Computed values

## a Si dangling bond (backed by three N) with added Br near the interface of SiO2 on Si3N4, 2.0 Å into the amorphous Si3N4 from interface 1
r²SCAN results
remark: one site in one model; the site was built around H, so may be tight; a lower structure may be missing; not checked against measurements
passivation reaction energy (negative if exothermic) exchanging atoms with Br2 molecules (Fermi level at mid-gap of amorphous Si3N4): -2.62 eV
passivation reaction energy (negative if exothermic) from HBr, releasing 1/2 H2 (Fermi level at mid-gap of amorphous Si3N4): -2.08 eV